Computed values

formula, symmetry, system, method, remark, electron affinity [eV]
cubic double perovskite Ba2YNbO6, -, "(110)-oriented surface, 8.9-Å-thick slab", HSE06@PBE, -, 2.67
Ca2Cu2PAs, P-6m2, "(11-20) surface, 8.1 Å film", optB86b-vdW, -, 3.25
MgCd2S3, P-3m1, "(10-10) surface, 9.8 Å film", r2SCAN meta-GGA, -, 4.44
ordered In0.6Al0.4P0.8As0.2, Imm2, "(010)-oriented surface, 8.1-Å-thick slab", HSE06 hybrid DFT, -, 3.92
RuSeTe, P21/c, "(100)-oriented surface, 12.3-Å-thick slab", DFT (PBEsol), doubtful: this method may have relaxed the cell to another structure than the given one, 4.57
ZrBrCl, R3m, "sheet, 4-layer stack", r2SCAN+D3(BJ), doubtful, 4.13
CaPS3, R-3, "sheet, 4-layer stack", r2SCAN+D3(BJ), -, 3.94
ordered Sn0.25Ge0.75, Pmm2, "(110)-oriented surface, slab thickness 10.6 Å, H-passivated", EV93, -, 3.16
TeAsCl, P63mc, "sheet, layer count 1", r2SCAN+D3(BJ), doubtful, 5.29
SiAs, -, "V_{Si}[0] center (site 2 of 3) in a sheet, calculated in a cell of 36 atoms", r2SCAN+D4, -, 4.74
wurtzite CdO, -, "(10-10)-oriented surface, 12.6-Å-thick slab", DFT-LDA, -, 5.81
ordered PbSe0.5Te0.5, Pmn21, "(100)-oriented surface, 9.1-Å-thick slab", WC, -, 3.79
WTe2, P-6m2, "sheet, 2-layer stack", HSE06 hybrid DFT, -, 3.52
Ca2AlBiO6, P21/c, "(010)-oriented surface, 11.1-Å-thick slab", r2SCAN meta-GGA, -, 5.21
Ga4BP4Sb, R3m, "(11-20)-oriented surface, 3.8-Å-thick slab", HSE06 hybrid DFT, -, 3.72
HfSTe, P3m1, "sheet, 1 layer", r2SCAN+D3(BJ), -, 4.60
InGa2As2Sb, Imm2, "(100)-oriented surface, 8.4-Å-thick slab", r2SCAN meta-GGA, -, 3.78
ordered K0.5Na0.5C, Pnma, "(010)-oriented surface, 13.6-Å-thick slab", r2SCAN+D3(BJ)-ATM, -, 0.79
Mn2NiO8, P-3, "sheet, 3-layer stack", MS-B86bl, -, 6.83
CsSnF2Br, Cm, "(010) surface, 7.1 Å film", DFT (PBEsol), -, 2.53
Hf3S4Se2, P31m, "sheet, layer count 1", rVV10, -, 5.11
ordered In0.25Ga0.75Se0.75S0.25, -, sheet, HSE06 hybrid DFT, -, 3.78
CsHgBrI2, P21/m, "(001)-oriented surface, 8.2-Å-thick slab", HISS, -, 3.01
ordered Cd0.2Hg0.4Zn0.4S, R3m, "(11-20)-oriented surface, 8.0-Å-thick slab", r2SCAN meta-GGA, -, 4.40
ordered In0.8Al0.2As, I-4, "(100)-oriented surface, 19.0-Å-thick slab", BEEF-vdW, -, 3.97
ordered Mg0.4Cd0.2Zn0.4Se, I-4m2, "(100)-oriented surface, 4.1-Å-thick slab", DFT (PBEsol), -, 3.58
LaBiO3, R-3, "(10-11)-oriented surface, 10.2-Å-thick slab", DFT (PBEsol), -, 3.03
K2TlCl3, Immm, "(001) surface, 6.7 Å film", rVV10+SOC, -, 1.85
As2OS2, P1, "sheet, layer count 1", DFT-LDA, -, 3.77
BaHfSe3, Cmcm, "(001)-oriented surface, 13.0-Å-thick slab", BEEF-vdW, -, 3.94
ordered BeSe0.5Te0.5, I-42d, "(110)-oriented surface, 11.4-Å-thick slab", DFT (PBEsol), -, 3.74
CdZn2S3, Cc, "(010)-oriented surface, 11.7-Å-thick slab", r2SCAN meta-GGA, -, 3.75